| crystal | case | functional | remark | result |
|---|---|---|---|---|
| aqueous-phase Si–O bond scission in the SiO2 cluster model Si(OSiH3)2(OH)-OSiH3 by HF in the presence of H3PO4 | 3 additional explicit water molecules, 1 M preassociated etchant, associative pathway | ωB97M-V/C-PCM//B3LYP-D4 | this method missed its lab check | Gibbs energy of activation at 25 °C taken as the largest increase from the reactants or any preceding minimum 68.3 kJ mol⁻¹; log10 of the reaction rate per bond in 1/s from the Eyring equation at 25 °C with the preassociated etchant complex at 1 M 0.8 |
| aqueous cleavage of the Si-Si bond of Si(OH)-Si under the dimer of a nine-atom cage cut from Si(100) and capped with H (a cluster model of silicon) by HF | 3 additional explicit water molecules, 1 M etchant, associative mechanism | LC-ωPBE-D3(BJ)/SMD//B3LYP-D4 | this method missed its lab check | Gibbs energy of activation at 25 °C taken as the largest increase from the reactants or any preceding minimum 93.8 kJ mol⁻¹; common logarithm of the transition-state theory (TST) rate per bond per second in 1 molar etchant at 25 °C -3.6 |
| the aqueous cleavage of the Si-N bond of SiF3-N(SiH3)2 (a cluster model of silicon nitride) by HF with H3PO4 | 3 further explicit waters, etchant at 1 mol/L, its parts already together, associative path | PBE0-D3(BJ)/SMD//B3LYP-D4 | this method missed its lab check; ωB97M-V's Si-N barriers are far below those from measured etch rates | effective activation Gibbs energy at 25 °C (maximum rise above the lowest preceding minimum, reactants and off-path minima included) 44.1 kJ mol⁻¹; log10 of the reaction rate per bond in 1/s from the Eyring equation at 25 °C with the preassociated etchant complex at 1 M 5.1 |
| the aqueous cleavage of the Si-O bond of Si(CH3)3-OSi(OH)3 (a cluster model of a silylated oxide or low-k film) by H2PO4⁻ | 3 further explicit waters, etchant at 1 mol/L, direct path with no adduct | PBE0-D3(BJ)/SMD//B3LYP-D4 | this method missed its lab check | Gibbs energy of activation at 25 °C taken as the largest increase from the reactants or any preceding minimum 120.1 kJ mol⁻¹; common logarithm of the transition-state theory (TST) rate per bond per second in 1 molar etchant at 25 °C -8.2 |
| the aqueous cleavage of the Si-Si bond of SiH(GeH3)(SiH3)-SiH3 (a cluster model of SiGe) by HF | 3 further explicit waters, etchant at 1 mol/L, associative path | ωB97M-V/SMD//B3LYP-D4 | this method missed its lab check | Gibbs energy of activation at 25 °C taken as the largest increase from the reactants or any preceding minimum 121.0 kJ mol⁻¹; common logarithm of the transition-state theory (TST) rate per bond per second in 1 molar etchant at 25 °C -8.4; log_10 of the per-bond second-order Eyring rate constant (M⁻¹ s⁻¹) at 25 °C in the dilute limit -8.4 |
| HF-promoted aqueous hydrolysis of SiCl3-Cl at the Si-Cl bond | 3 extra explicit H2O, [etchant] = 1 M, associative alternative to the lowest pathway found | ωB97M-V/SMD//B3LYP-D4 | this method missed its lab check | Gibbs energy of activation at 25 °C taken as the largest increase from the reactants or any preceding minimum 57.6 kJ mol⁻¹ |
| aqueous Si–N bond cleavage in Si(NH2)2F-NHSiH3 (Si3N4 cluster model) by H2O with the assistance of H2SO4 | 3 additional explicit water molecules, 1 M preassociated etchant, associative pathway | ωB97M-V/C-PCM//B3LYP-D4 | this method missed its lab check; probably overstates the barrier, as another protonated group would leave first; ωB97M-V's Si-N barriers are far below those from measured etch rates | Gibbs energy of activation at 25 °C taken as the largest increase from the reactants or any preceding minimum 92.2 kJ mol⁻¹; log10 of the reaction rate per bond in 1/s from the Eyring equation at 25 °C with the preassociated etchant complex at 1 M -3.4 |
| H2NCH2CH2NH2-assisted aqueous reaction Si(OH)3-NH2 + H2O (Si–N cleavage, silicon nitride cluster model) | 3 additional explicit water molecules, 1 M etchant, associative mechanism | LC-ωPBE-D3(BJ)/SMD//B3LYP-D4 | this method missed its lab check; ωB97M-V's Si-N barriers are far below those from measured etch rates | Gibbs energy of activation at 25 °C taken as the largest increase from the reactants or any preceding minimum 41.5 kJ mol⁻¹; common logarithm of the transition-state theory (TST) rate per bond per second in 1 molar etchant at 25 °C 5.5 |
| the aqueous cleavage of the Ge-Si bond of Ge(GeH3)(SiH3)(OH)-SiH3 (a cluster model of SiGe) by HF2⁻ | 3 further explicit waters, etchant at 1 mol/L, direct path with no adduct | PBE0-D3(BJ)/SMD//B3LYP-D4 | this method missed its lab check; rough, as its top isn't a saddle; ωB97M-V's barriers for Ge and SiGe are far above those from measured etch rates | Gibbs energy of activation at 25 °C taken as the largest increase from the reactants or any preceding minimum 149.3 kJ mol⁻¹; common logarithm of the transition-state theory (TST) rate per bond per second in 1 molar etchant at 25 °C -13.4 |
| cleavage of the Si–N bond of the silicon nitride cluster model Si(NH2)3-NHSi(NH2)3 by H3PO4 in aqueous solution | 3 additional explicit water molecules, 1 M etchant, associative mechanism | PBE0-D3(BJ)/SMD//B3LYP-D4 | this method missed its lab check; probably overstates the barrier, as another protonated group would leave first; ωB97M-V's Si-N barriers are far below those from measured etch rates | Gibbs energy of activation at 25 °C taken as the largest increase from the reactants or any preceding minimum 26.4 kJ mol⁻¹; common logarithm of the transition-state theory (TST) rate per bond per second in 1 molar etchant at 25 °C 8.2 |
| aqueous cleavage of the Si-Si bond of Si(OSiH3)(SiH3)(OH)-SiH3 (a cluster model of silicon with oxygen) by F⁻ | 3 extra explicit H2O, [etchant] = 1 M, associative alternative to the lowest pathway found | DLPNO-CCSD(T)/CBS//B3LYP-D4 plus ωB97M-V/SMD solvation | this method missed its lab check | Gibbs energy of activation at 25 °C taken as the largest increase from the reactants or any preceding minimum 55.1 kJ mol⁻¹ |
| aqueous cleavage of the Si-Si bond of Si(SiH3)(CH3)(OH)-SiH3 (a cluster model of silicon with carbon) by HF2⁻ | 3 additional explicit water molecules, 1 M etchant, associative mechanism | DLPNO-CCSD(T)/CBS//B3LYP-D4 plus ωB97M-V/SMD solvation | this method missed its lab check | Gibbs energy of activation at 25 °C taken as the largest increase from the reactants or any preceding minimum 73.8 kJ mol⁻¹; common logarithm of the transition-state theory (TST) rate per bond per second in 1 molar etchant at 25 °C -0.1 |
| HCl attack on a Ga(OH)2(H2O)-NH2 cluster representing GaN with Ga–N bond rupture in aqueous medium | explicit solvation by 3 extra waters, 1 molar etchant in preassociated form, bond from metal to entering group formed first | r2SCAN-D4/SMD//B3LYP-D4 | this method missed its lab check; the metal has fewer neighbors than in many solids, so may react far more easily than its film; the metal may hold too few waters; ωB97M-V's barriers on metals are below measured ones | Gibbs energy of activation at 25 °C taken as the largest increase from the reactants or any preceding minimum 37.8 kJ mol⁻¹; log10 of the reaction rate per bond in 1/s from the Eyring equation at 25 °C with the preassociated etchant complex at 1 M 6.2 |
| H3PO4 attack on a Si(OH)3-OSi(OH)3 cluster representing SiO2 with Si–O bond rupture in aqueous medium | 3 additional explicit water molecules, 1 M etchant, associative mechanism, second alternative to the lowest pathway found | r2SCAN-D4/SMD//B3LYP-D4 | this method missed its lab check | Gibbs energy of activation at 25 °C taken as the largest increase from the reactants or any preceding minimum 65.8 kJ mol⁻¹ |
| breaking in water of the hafnium–oxygen bond of Hf(OH)3-OHf(OH)3, a cluster mimicking HfO2, by NH2OH binding through its own oxygen | 3 additional explicit H₂O, etchant at 1 mol L⁻¹, path starting with binding of the new group at the metal center | r2SCAN-D4/SMD//B3LYP-D4 | this method missed its lab check; the metal has fewer neighbors than in many solids, so may react far more easily than its film; the metal may hold too few waters; ωB97M-V's barriers on metals are below measured ones; forms with a further bridge, which can be much lower, were left out | effective activation Gibbs energy at 25 °C (maximum rise above the lowest preceding minimum, reactants and off-path minima included) 64.0 kJ mol⁻¹; common logarithm of the transition-state theory (TST) rate per bond per second in 1 molar etchant at 25 °C 1.6 |
| aqueous oxidation of the Si-H bond of Si(AsH2)(SiH3)(OH)-H (a cluster model of silicon with arsenic) by peracetic acid | 3 additional explicit water molecules, 1 M etchant, stepwise oxidation, alternative to the lowest pathway found | ωB97M-V/C-PCM//B3LYP-D4 | this method missed its lab check | Gibbs energy of activation at 25 °C taken as the largest increase from the reactants or any preceding minimum 123.1 kJ mol⁻¹ |
| cleavage of the Si–N bond of the silicon nitride cluster model Si(NHSiH3)2(OH)-NHSiH3 by HF in aqueous solution | 3 extra explicit H2O, [etchant] = 1 M, associative alternative to the lowest pathway found | ωB97M-V/C-PCM//B3LYP-D4 | this method missed its lab check; ωB97M-V's Si-N barriers are far below those from measured etch rates | Gibbs energy of activation at 25 °C taken as the largest increase from the reactants or any preceding minimum 58.9 kJ mol⁻¹ |
| the aqueous cleavage of the Si-N bond of SiF3-N(SiH3)2 (a cluster model of silicon nitride) by two HF | 3 further explicit waters, etchant at 1 mol/L, its parts already together, associative path | ωB97M-V/C-PCM//B3LYP-D4 | this method missed its lab check; ωB97M-V's Si-N barriers are far below those from measured etch rates | Gibbs energy of activation at 25 °C taken as the largest increase from the reactants or any preceding minimum 51.4 kJ mol⁻¹; log10 of the reaction rate per bond in 1/s from the Eyring equation at 25 °C with the preassociated etchant complex at 1 M 3.8 |
| silicon–hydrogen bond cleavage by the HF2⁻ ion in water for silicon modeled as a Si(SiH3)(OH)2-H cluster | 3 additional explicit water molecules, 1 M etchant, associative mechanism | r2SCAN-D4/SMD//B3LYP-D4 | this method missed its lab check | Gibbs energy of activation at 25 °C taken as the largest increase from the reactants or any preceding minimum 42.8 kJ mol⁻¹; common logarithm of the transition-state theory (TST) rate per bond per second in 1 molar etchant at 25 °C 5.3 |
| Si–H bond scission by HF(aq) in the Si(SiH3)F2–H cluster model of Si | 3 additional explicit water molecules, 1 M etchant, associative mechanism | DLPNO-CCSD(T)/CBS//B3LYP-D4 plus ωB97M-V/SMD solvation | this method missed its lab check | Gibbs energy of activation at 25 °C taken as the largest increase from the reactants or any preceding minimum 58.6 kJ mol⁻¹; common logarithm of the transition-state theory (TST) rate per bond per second in 1 molar etchant at 25 °C 2.5 |
| Si-C bond breaking by aqueous F⁻/NH4⁺ etchant in the Si(OSiH3)3-CH3 cluster model of low-k carbon-doped oxide | 3 more waters included explicitly, 1 mol dm⁻³ etchant with its components already associated, proceeds associatively, not by the lowest path found | ωB97M-V/SMD//B3LYP-D4 | this method missed its lab check | Gibbs energy of activation at 25 °C taken as the largest increase from the reactants or any preceding minimum 182.3 kJ mol⁻¹ |
| the aqueous cleavage of the Si-N bond of Si(OH)3-NH2 (a cluster model of silicon nitride) by OH⁻ with N(CH3)4⁺ | 3 further explicit waters, etchant at 1 mol/L, its parts already together, associative path | ωB97M-V/C-PCM//B3LYP-D4 | this method missed its lab check; ωB97M-V's Si-N barriers are far below those from measured etch rates | Gibbs energy of activation at 25 °C taken as the largest increase from the reactants or any preceding minimum 61.8 kJ mol⁻¹; log10 of the reaction rate per bond in 1/s from the Eyring equation at 25 °C with the preassociated etchant complex at 1 M 2.0 |
| H3O⁺-assisted cleavage of the Si-N bond in SiH3-NHSiH3 (a model cluster for hydrogen-rich silicon nitride or polysilazane) by aqueous HF | 3 more waters included explicitly, 1 mol dm⁻³ etchant with its components already associated, proceeds associatively, not by the lowest path found | PBE0-D3(BJ)/SMD//B3LYP-D4 | this method missed its lab check; rough, as a constrained structure stands in for a saddle; ωB97M-V's Si-N barriers are far below those from measured etch rates | Gibbs energy of activation at 25 °C taken as the largest increase from the reactants or any preceding minimum 35.3 kJ mol⁻¹ |
| Si(OH)2F-OSi(OH)3 + 2 HF reaction (aqueous, Si-O cleavage, SiO2 cluster model) | 3 more waters included explicitly, 1 mol dm⁻³ etchant with its components already associated, proceeds associatively, not by the lowest path found | ωB97M-V/SMD//B3LYP-D4 | this method missed its lab check | Gibbs energy of activation at 25 °C taken as the largest increase from the reactants or any preceding minimum 46.8 kJ mol⁻¹ |
| the aqueous cleavage of the Si-O bond of Si(OSi(OH)3)F2-OSi(OH)3 (a cluster model of SiO2) by HF with H3O⁺ | 3 further explicit waters, etchant at 1 mol/L, its parts already together, an alternative to the lowest path found, associative path | LC-ωPBE-D3(BJ)/SMD//B3LYP-D4 | this method missed its lab check | Gibbs energy of activation at 25 °C taken as the largest increase from the reactants or any preceding minimum 52.1 kJ mol⁻¹ |
| Ta–O bond cleavage in TaO(OH)2-OTaO(OH)2 (a cluster model of Ta2O5) by H2O2 in aqueous solution with the reagent's O–O bond left intact | with 3 more explicit water molecules and 1 mol dm⁻³ etchant, entering group attaches to the metal first, not the most favourable route found | r2SCAN-D4/SMD//B3LYP-D4 | this method missed its lab check; the metal has fewer neighbors than in many solids, so may react far more easily than its film; the metal may hold too few waters; ωB97M-V's barriers on metals are below measured ones; forms with a further bridge, which can be much lower, were left out | Gibbs energy of activation at 25 °C taken as the largest increase from the reactants or any preceding minimum 64.8 kJ mol⁻¹ |
| the aqueous cleavage of the Si-Ge bond of SiH(GeH3)F-GeH3 (a cluster model of SiGe) by F⁻ | 3 further explicit waters, etchant at 1 mol/L, associative path | ωB97M-V/SMD//B3LYP-D4 | this method missed its lab check; ωB97M-V's barriers for Ge and SiGe are far above those from measured etch rates | Gibbs energy of activation at 25 °C taken as the largest increase from the reactants or any preceding minimum 36.7 kJ mol⁻¹; common logarithm of the transition-state theory (TST) rate per bond per second in 1 molar etchant at 25 °C 6.4; log_10 of the per-bond second-order Eyring rate constant (M⁻¹ s⁻¹) at 25 °C in the dilute limit 6.4 |
| the aqueous cleavage of the Si-O bond of Si(CH3)3-OSi(OH)3 (a cluster model of a silylated oxide or low-k film) by water (helped by H2SO4) | 3 further explicit waters, etchant at 1 mol/L, its parts already together, direct path with no adduct | r2SCAN-D4/SMD//B3LYP-D4 | this method missed its lab check | Gibbs energy of activation at 25 °C taken as the largest increase from the reactants or any preceding minimum 90.2 kJ mol⁻¹; log10 of the reaction rate per bond in 1/s from the Eyring equation at 25 °C with the preassociated etchant complex at 1 M -3.0 |
| aqueous cleavage of the Si-O bond of Si(CH3)2(CH2OC(O)(C(CH3)(=CH2)))-OCH2CH3 by acid hydrolysis with H3O⁺ | 3 additional explicit water molecules, 1 M etchant, associative mechanism | ωB97M-V/SMD//B3LYP-D4 | this method missed its lab check | Gibbs energy of activation at 25 °C taken as the largest increase from the reactants or any preceding minimum 64.2 kJ mol⁻¹; common logarithm of the transition-state theory (TST) rate per bond per second in 1 molar etchant at 25 °C 1.5; log_10 of the per-bond second-order Eyring rate constant (M⁻¹ s⁻¹) at 25 °C in the dilute limit 1.5 |
| aqueous-phase silicon–nitrogen bond cleavage by H3PO4 in hydrogen-rich nitride or polysilazane modeled as the SiH3–NHSiH3 cluster | 3 extra explicit H2O, [etchant] = 1 M, associative alternative to the lowest pathway found | r2SCAN-D4/SMD//B3LYP-D4 | this method missed its lab check; rough, as a constrained structure stands in for a saddle; ωB97M-V's Si-N barriers are far below those from measured etch rates | Gibbs energy of activation at 25 °C taken as the largest increase from the reactants or any preceding minimum 66.2 kJ mol⁻¹ |
| the aqueous cleavage of the Al-N bond of Al(OH)2(H2O)-NHAl(OH)2(H2O) (a cluster model of AlN) by NH2OH (by its O) | 3 further explicit waters, etchant at 1 mol/L, a path on which the metal first binds the new group | ωB97M-V/SMD//B3LYP-D4 | this method missed its lab check; the metal has fewer neighbors than in many solids, so may react far more easily than its film; the metal may hold too few waters; ωB97M-V's barriers on metals are below measured ones; forms with a further bridge, which can be much lower, were left out | Gibbs energy of activation at 25 °C taken as the largest increase from the reactants or any preceding minimum 55.6 kJ mol⁻¹; common logarithm of the transition-state theory (TST) rate per bond per second in 1 molar etchant at 25 °C 3.0 |
| cleavage of the Nb–O bond by aqueous OH⁻ in the NbO(OH)2-ONbO(OH)2 cluster model of Nb2O5 | hydrolysis in 1 M etchant with 3 extra explicit solvent waters | LC-ωPBE-D3(BJ)/SMD//B3LYP-D4 | this method missed its lab check; the metal has fewer neighbors than in many solids, so may react far more easily than its film; the metal may hold too few waters; ωB97M-V's barriers on metals are below measured ones; forms with a further bridge, which can be much lower, were left out | Gibbs energy of activation at 25 °C taken as the largest increase from the reactants or any preceding minimum 60.9 kJ mol⁻¹; common logarithm of the transition-state theory (TST) rate per bond per second in 1 molar etchant at 25 °C 2.1 |